{"formula": "InP", "case": "nickel at an interstitial site, defect charge +1, spin magnetic moment 1 μ_B", "xc": "r2SCAN meta-GGA", "d_NN(Ni–P) [angstrom]": 2.26, "bond-stretching force constant k between Ni and its nearest P neighbor [eV/Å²]": 3.7, "interatomic distance r(Ni–P) to the 2nd through 3rd closest P atoms [angstrom]": 2.37, "Ni–P stretching force constant for the 2nd to 3rd nearest P atoms [eV/Å²]": 2.4, "d(Ni–In) for the 2 closest In atoms [angstrom]": 2.70, "Ni–In stretching force constant for the 2 nearest In neighbors [eV/Å²]": 2.4}